Simulation summary

In-Ga-Zn oxide (amorphous, 1:3:6 metal atomic ratio), Ga atom (bonded to 4 O; 3.10 Å from the defect) at interstitial H (charge +1; as a hydroxyl; nearest metals Ga at 2.4 Å, In at 2.6 Å, In at 2.6 Å, Zn at 2.7 Å and Zn at 2.9 Å) by LAK on r²SCAN geometries (remark: such values missed their lab check; a learned potential made the glass) => C_Q (e²qQ/h) of ⁷¹Ga 19.8 MHz
amorphous-phase Ga₂O₃, Ga atom (neighbours O at 1.87, 1.88 and 1.97 Å; H at 1.57 Å; nearest metal Ga at 3.07 Å; 1.57 Å from the defect) at interstitial H (charge -1; as H on metal; nearest metals Ga at 1.6 Å, Ga at 2.2 Å, Ga at 2.5 Å, Ga at 2.6 Å and Ga at 3.2 Å) by LAK on r²SCAN geometries (remark: such values missed their lab check; a learned potential made the glass; usually not the lowest form at this charge; includes a lasting rearrangement of the glass) => C_Q (e²qQ/h) of ⁷¹Ga 24.8 MHz, electric field gradient asymmetry parameter 0.06
amorphous-phase InGaZnO₄, Ga atom (bonded to 5 O at 1.88 to 1.96 Å), pristine structure from quench run 1 by DFT-r2SCAN (remark: such values missed their lab check; a learned potential made the glass) => C_Q (e²qQ/h) of ⁷¹Ga 19.7 MHz, electric field gradient asymmetry parameter 0.32
In-Ga-Zn oxide (amorphous, 2:2:1 metal atomic ratio), Ga atom (bonded to 5 O; 2.55 Å from the defect) at interstitial H (charge +1; as a hydroxyl; nearest metals Ga at 2.4 Å, Zn at 2.5 Å, Ga at 2.5 Å, Ga at 2.8 Å and In at 2.9 Å) by HSE06 on r²SCAN geometries (remark: such values missed their lab check; a learned potential made the glass; includes a lasting rearrangement of the glass) => C_Q (e²qQ/h) of ⁷¹Ga 16.0 MHz
In-Ga-Zn oxide (amorphous, 2:1:1 metal atomic ratio), Ga atom (bonded to 5 O at 1.85 to 1.99 Å), pristine structure from quench run 6 by DFT-r2SCAN (remark: such values missed their lab check; a learned potential made the glass) => C_Q (e²qQ/h) of ⁷¹Ga 8.0 MHz, electric field gradient asymmetry parameter 0.74
In-Ga-Zn oxide (amorphous, 1:4:1 metal atomic ratio), Ga atom (bonded to 4 O at 1.81 to 1.89 Å) (the higher in coupling of 2 such), pristine structure from quench run 2 by DFT-r2SCAN (remark: such values missed their lab check; a learned potential made the glass) => C_Q (e²qQ/h) of ⁷¹Ga 13.4 MHz, electric field gradient asymmetry parameter 0.79
In-Ga-Zn oxide (amorphous, 2:1:2 metal atomic ratio), Ga atom (bonded to 4 O; 3.69 Å from the defect) at an O vacancy (charge +2; the missing O was bonded to 2 In, 1 Ga and 1 Zn; nearest metals Zn at 2.0 Å, Ga at 2.4 Å, In at 2.4 Å, In at 2.4 Å and Zn at 3.2 Å) by DFT-r2SCAN (remark: such values missed their lab check; a learned potential made the glass; includes a lasting rearrangement of the glass) => C_Q (e²qQ/h) of ⁷¹Ga 10.3 MHz, electric field gradient asymmetry parameter 0.11
In-Ga-Zn oxide (amorphous, 1:2:1 metal atomic ratio), Ga atom (bonded to 4 O; 3.18 Å from the defect) at an O vacancy holding two H (charge +2; as one H on metal and a hydroxyl; the missing O was bonded to 2 In, 1 Ga and 1 Zn; nearest metals Zn at 2.0 Å, Ga at 2.1 Å, In at 2.5 Å, In at 2.9 Å and Ga at 3.2 Å) by LAK on r²SCAN geometries (remark: such values missed their lab check; a learned potential made the glass) => C_Q (e²qQ/h) of ⁷¹Ga 14.7 MHz
In-Ga-Zn oxide (amorphous, 2:3:1 metal atomic ratio), Ga atom (neighbours O at 1.79, 1.82, 1.88 and 1.96 Å; nearest metal In at 2.93 Å; 3.06 Å from the defect) at an O vacancy (charge +2; the missing O was bonded to 1 In, 1 Ga and 1 Zn; nearest metals In at 2.8 Å, Zn at 2.9 Å, Ga at 3.1 Å, In at 3.3 Å and Ga at 3.5 Å) by DFT-r2SCAN (remark: such values missed their lab check; a learned potential made the glass; includes a lasting rearrangement of the glass) => C_Q (e²qQ/h) of ⁷¹Ga 28.5 MHz, electric field gradient asymmetry parameter 0.87
a-In-Ga-O (cation ratio In:Ga = 1:5), Ga atom (bonded to 5 O; 2.55 Å from the defect) at interstitial H (charge -1; as a hydroxyl; nearest metals Ga at 2.6 Å, Ga at 2.6 Å, Ga at 2.7 Å, Ga at 2.8 Å and Ga at 2.8 Å) by HSE06 on r²SCAN geometries (remark: such values missed their lab check; a learned potential made the glass; metals trap two of the electrons, and in HSE06 such forms are almost never as stable as charge +1; includes a lasting rearrangement of the glass) => C_Q (e²qQ/h) of ⁷¹Ga 11.7 MHz
amorphous Ga-Zn oxide (Ga:Zn = 1:1), Ga atom (bonded to 4 O at 1.81 to 1.91 Å), defect-free, quenched sample 2 by DFT-r2SCAN (remark: such values missed their lab check; a learned potential made the glass) => C_Q (e²qQ/h) of ⁷¹Ga 16.4 MHz, electric field gradient asymmetry parameter 0.85
a-Ga-Zn-O (cation ratio Ga:Zn = 1:5), Ga atom (neighbours O at 1.83, 1.83, 1.99 and 2.21 Å; H at 1.60 Å; nearest metal Zn at 2.91 Å; 1.6 Å from the defect) at an O vacancy holding one H (charge -1; as H on metal; the missing O was bonded to 2 Ga and 1 Zn; nearest metals Ga at 1.7 Å, Zn at 1.8 Å, Ga at 2.5 Å, Zn at 3.1 Å and Zn at 3.3 Å) by HSE06 on r²SCAN geometries (remark: such values missed their lab check; a learned potential made the glass; metals trap two of the electrons, and in HSE06 such forms are almost never as stable as charge +1) => C_Q (e²qQ/h) of ⁷¹Ga 22.8 MHz, electric field gradient asymmetry parameter 0.24
In-Ga-Zn oxide (amorphous, 4:2:3 metal atomic ratio), Ga atom (bonded to 4 O at 1.83 to 1.87 Å), pristine structure from quench run 5 by LAK on r²SCAN geometries (remark: such values missed their lab check; a learned potential made the glass) => C_Q (e²qQ/h) of ⁷¹Ga -8.9 MHz
In-Ga-Zn oxide (amorphous, 1:3:2 metal atomic ratio), Ga atom (bonded to 4 O; 2.74 Å from the defect) at an O vacancy (charge 0; the missing O was bonded to 2 In and 1 Ga; nearest metals Ga at 1.6 Å, In at 1.7 Å, In at 2.2 Å, Zn at 2.7 Å and Ga at 2.7 Å) by HSE06 on r²SCAN geometries (remark: such values missed their lab check; a learned potential made the glass) => C_Q (e²qQ/h) of ⁷¹Ga 21.2 MHz
In-Ga-Zn oxide (amorphous, 1:1:4 metal atomic ratio), Ga atom (bonded to 4 O; 3.10 Å from the defect) at interstitial H (charge -1; as a hydroxyl; nearest metals Zn at 2.4 Å, Zn at 2.4 Å, Ga at 3.1 Å, In at 3.4 Å and Ga at 3.4 Å) by HSE06 on r²SCAN geometries (remark: such values missed their lab check; a learned potential made the glass; metals trap two of the electrons, and in HSE06 such forms are almost never as stable as charge +1) => C_Q (e²qQ/h) of ⁷¹Ga 12.2 MHz